{"formula": "Tl2SiTe3", "sg": "P-1, #2", "case": "temperature: 600, bands: hse06, carriers: electrons, doping: 19", "xc": "AMSET without the carriers' screening of phonons (r²SCAN's bands fitted to HSE06's, with spin-orbit coupling)", "AMSET thermopower at n = 10¹⁹ cm⁻³ and T = 600 K [μV/K]": -422, "peak n-type thermoelectric power factor S²σ at 600 K from AMSET [μW/(cm K²)]": 7.5, "AMSET power factor at 600 K and optimal electron doping along the most favourable axis [μW/(cm K²)]": 13.3, "thermoelectric power factor (PF) anisotropy ratio, best/worst axis, with electron doping optimised for the best axis (AMSET, T = 600 K)": 3.4, "peak n-type ZT at 600 K with an assumed lattice thermal conductivity": 0.37}